[DFT (PBEsol)] OH-terminated α-cristobalite SiO₂(101) with 4.9 single Si-OH groups per nm², band of the symmetric C-H stretch of CH2 bonded to C and O (the higher in wavenumber of 2 such; one mode per cell) at the reacting site after the step O-HfCl3* + glycol → O-HfCl2(OCH2CH2OH)* + HCl (earlier: HfCl4 binds at O-H and loses Cl as HCl), A_cell = 1.6 nm² (remark: another conformer than in r2SCAN+rVV10; the product may have lower forms): mean length of the bonds involved in the stretch = 1.105 Å